Calculated properties

Calculations on 3R-silver indium oxide (+4.5% biaxial strain in the (0001) plane, other dimensions held) with vdW-DF-cx yield a strain energy of 39.09 meV atom⁻¹ and a ⟨σ∥⟩ (tension positive) of 8.340 GPa.